First-principles data

compound & case & method & result \\
\hline
4H-SiC & Mn on the C site, at the 2a Wyckoff position with 4 Si nearest neighbours, average distance 1.89 Å & DD-RSH-CAM & nearest-neighbor Mn-C distance (charge state +3) 2.14 Å; off-centre displacement of the Mn atom at charge +3 1.19 Å; nearest-neighbor Mn-C distance (charge state +2) 2.10 Å; off-centre displacement of the Mn atom at charge +2 1.41 Å; nearest-neighbor Mn-Si distance (charge state +1) 2.20 Å; off-centre displacement of the Mn atom at charge +1 1.07 Å \\
cubic diamond (carbon) & manganese at a substitutional site & HSE06 hybrid DFT & nearest-neighbor Mn-C distance (charge state +1) 1.75 Å; off-centre displacement of the Mn atom at charge +1 0.04 Å; nearest-neighbor Mn-C distance (charge state 0) 1.74 Å; off-centre displacement of the Mn atom at charge 0 0.03 Å; nearest-neighbor Mn-C distance (charge state -1) 1.74 Å; off-centre displacement of the Mn atom at charge -1 0.01 Å \\